Computed values

| compound | space group | system | theory | remark | result |
|---|---|---|---|---|---|
| BaLaMn2S5 | P4/mmm, No. 123 | - | DFT (PBEsol) | not the ground state | mean density of states in a window of roughly ±0.4 eV centred on E_F 0.350 states/eV per atom; spin polarization near the Fermi level -10.03 %; largest on-site spin moment 3.633 μB |
| Ta4Te7S | Pm | - | r2SCAN+D3(BJ) | doubtful: the cells may differ in a second way, such as a distortion that only some of them made, so their differences needn't come from the stated change | mean density of states in a window of roughly ±0.4 eV centred on E_F 0.498 states/eV per atom |
| Ca3Ga3Ge2Pd | P31m, No. 157 | neutral Pd antisite on the Ge site, supercell size: 54 atoms | DFT (r2SCAN) | - | mean density of states in a window of roughly ±0.4 eV centred on E_F 0.317 states/eV per atom |
| Sr2MgCu3As4 | C222 | Mn substituting for Cu (5-fold site), 1 in 9 | DFT (r2SCAN) | - | mean density of states in a window of roughly ±0.4 eV centred on E_F 0.144 states/eV per atom; net spin magnetic moment per cell 4.305 μB; largest on-site spin moment 3.837 μB |
| RuO2 (ruthenium(IV) oxide) | P42/mnm, No. 136 | Re atom occupying a Ru lattice site, 1 out of 8 | BLYP | - | mean density of states in a window of roughly ±0.4 eV centred on E_F 0.706 states/eV per atom; spin polarization near the Fermi level 0.17 %; net spin magnetic moment per cell 0.622 μB; largest on-site spin moment 0.647 μB |
| Al2Ga2Sr3 | C2/m, No. 12 | Tl atom occupying an Al lattice site, 1 out of 8 | HISS | - | mean density of states in a window of roughly ±0.4 eV centred on E_F 0.409 states/eV per atom |
| Ir3La2Ru | P63/mmc, No. 194 | - | optPBE-vdW | - | mean density of states in a window of roughly ±0.4 eV centred on E_F 0.800 states/eV per atom |
| AgLaZn2 | Pnma, No. 62 | - | DFT (PBEsol) | - | mean density of states in a window of roughly ±0.4 eV centred on E_F 0.687 states/eV per atom; G_Hill 26.30 GPa; polycrystalline Young's modulus (Hill) 70.46 GPa; Voigt-Reuss-Hill Poisson ratio ν_VRH 0.340; longitudinal wave velocity of the polycrystalline aggregate 3.717 km s⁻¹; shear sound speed (polycrystalline) 1.832 km s⁻¹ |
| InPdTiZr | P4mm, No. 99 | neutral Ti antisite on the In site, supercell size: 32 atoms | hybrid DFT (HSE06) | - | mean density of states in a window of roughly ±0.4 eV centred on E_F 0.806 states/eV per atom |
| D019 Co3Mo | - | - | r2SCAN-L | - | mean density of states in a window of roughly ±0.4 eV centred on E_F 0.830 states/eV per atom; spin polarization near the Fermi level 1.62 %; largest on-site spin moment 0.441 μB |
| As4Ca3Zn2 | C2/m, No. 12 | - | DFT (PBEsol) | - | mean density of states in a window of roughly ±0.4 eV centred on E_F 0.157 states/eV per atom |
| AgBa2Zn7 | P-4m2, No. 115 | Au atom occupying a Zn lattice site (site 3 of 5), 1 out of 28 | vdW-DF2 | - | mean density of states in a window of roughly ±0.4 eV centred on E_F 0.620 states/eV per atom |
| tetragonal pentamolybdenum trisilicide | I4/mcm, No. 140 | Ge atom occupying a Si lattice site (next to 8 Mo and 2 Si), 1 out of 18 | DFT-LDA | - | mean density of states in a window of roughly ±0.4 eV centred on E_F 0.651 states/eV per atom |
| AsMgRu | P-62m, No. 189 | neutral vacancy on the As sublattice (next to 3 Mg and 6 Ru), supercell size: 54 atoms | v2-sregTM | - | mean density of states in a window of roughly ±0.4 eV centred on E_F 0.510 states/eV per atom |
| HfSiW | Pnma, No. 62 | neutral vacancy on the Hf sublattice, supercell size: 24 atoms | rev-vdW-DF2 | - | mean density of states in a window of roughly ±0.4 eV centred on E_F 0.338 states/eV per atom |
| HfLaPt2Sc | I-4m2, No. 119 | Zr atom occupying a Hf lattice site, with 20% zirconium | hybrid DFT (HSE06) | - | mean density of states in a window of roughly ±0.4 eV centred on E_F 0.710 states/eV per atom |
| Bi3La8SeTe4 | R-3m, No. 166 | I atom occupying a Te lattice site (site 2 of 2), 1 out of 8 | r2SCAN+SOC | - | mean density of states in a window of roughly ±0.4 eV centred on E_F 0.572 states/eV per atom |
| Sc5N4 | R-3m | neutral Sc vacancy (site 1 of 3), 36-atom cell | r2SCAN+D3(BJ) | - | mean density of states in a window of roughly ±0.4 eV centred on E_F 0.247 states/eV per atom |
| Sc3CAs | Cmcm | neutral As interstitial, 30-atom cell | r2SCAN+SOC | - | mean density of states in a window of roughly ±0.4 eV centred on E_F 0.598 states/eV per atom |
| CGaHf3 | Cmcm, No. 63 | Mn atom occupying a Hf lattice site (14-fold site), with 5.56% manganese | DFT (PBEsol) | doubtful | mean density of states in a window of roughly ±0.4 eV centred on E_F 0.591 states/eV per atom; net spin magnetic moment per cell 2.532 μB; largest on-site spin moment 2.599 μB |
| Au2GaTe3 | Cc | I substituting for Te (site 3 of 3), 1 in 18 | DFT (PBEsol) | - | mean density of states in a window of roughly ±0.4 eV centred on E_F 0.353 states/eV per atom |
| Mg3Y3AgCuZn | P-6 | - | DFT-LDA | - | mean density of states in a window of roughly ±0.4 eV centred on E_F 0.836 states/eV per atom |
| A15 SiW3 | - | Zn atom occupying a Si lattice site, 1 out of 8 | r2SCAN+D3(BJ) | - | mean density of states in a window of roughly ±0.4 eV centred on E_F 0.401 states/eV per atom |
| ordered Sn0.4Ge0.3Si0.3 | Cm, No. 8 | - | HISS | doubtful: the average over energy may be far from the value at the Fermi level itself, and can even change the other way | mean density of states in a window of roughly ±0.4 eV centred on E_F 0.075 states/eV per atom |